Simulation summary

Task: estimate the HSE06 result for Tl5SrTiVS8 (P21).
Answer: calculated band gap 2.2 eV

Task: estimate the HSE06 result for BeAsP (#33).
Answer: calculated band gap 2.0 eV

Task: estimate the optB86b-vdW result for ThSbI (Pmmn).
Answer: calculated band gap 0.8 eV

Task: estimate the r2SCAN+rVV10 result for Rb₄ThSe₈ (#82).
Answer: calculated band gap 1.7 eV

Q: What does HSE06 give for HfMo₆S₈ (#1)?
A: The calculated band gap is 1.2 eV.

Task: estimate the r2SCAN+U result for NiGeO₃ (#62).
Answer: calculated band gap 2.2 eV

Q: What does HSE06 give for SrLaNb₂O₃N₃ (#1)?
A: The calculated band gap is 2.8 eV.

Task: estimate the HSE06 result for BaCu₂O₄ (#69).
Answer: calculated band gap 2.7 eV

Q: What does HSE06 give for LaY₂Ta₃O₁₂ (#15)?
A: The calculated band gap is 5.7 eV.

Q: What does r2SCAN+U give for IrVO₄ (#12)?
A: The calculated band gap is 1.1 eV.

Q: What does HSE06 give for Tm₂O₃ (#167) (remark: 4f levels left out)?
A: The calculated band gap is 6.1 eV.
When Tm2O3 (Ia-3) is measured, the band gap is 5.4 eV.

Q: What does HSE06 give for Ge5Te6 (Cc)?
A: The calculated band gap is 0.6 eV.

Q: What does HSE06 give for BeSiN₂ (#26)?
A: The calculated band gap is 6.4 eV.

Task: estimate the HSE06 result for Al₄SnSb₂Se (#121).
Answer: calculated band gap 1.5 eV

Task: estimate the HSE06 result for Li₂CuVS₄ (#111).
Answer: calculated band gap 2.4 eV

Task: estimate the HSE06 result for Mg₄Al₂Te₇ (#4).
Answer: calculated band gap 2.9 eV

Task: estimate the r2SCAN result for TiTa5C3N (P1).
Answer: calculated band gap 0.0 eV

Q: What does HSE06 give for Tm2O2(O2) (C2/m) (remark: 4f levels left out)?
A: The calculated band gap is 6.0 eV.

Q: What does PBEsol give for spinel GeSi₂N₄?
A: The calculated band gap is 3.1 eV.

Task: estimate the HSE06 result for Se₂S (#5).
Answer: calculated band gap 2.0 eV

Task: estimate the r2SCAN result for TiGeF₆ (#9).
Answer: calculated band gap 3.8 eV

Q: What does HSE06 give for ZrTiIr₂As₂ (#115)?
A: The calculated band gap is 1.4 eV.

Task: estimate the HSE06 result for BaSnIr2O6 (Cmcm).
Answer: calculated band gap 3.0 eV

Task: estimate the HSE06 result for orthorhombic CaTa₂O₆.
Answer: calculated band gap 5.2 eV
Measurements on CaTa2O6 (phase not stated) find a band gap of 4.0 eV.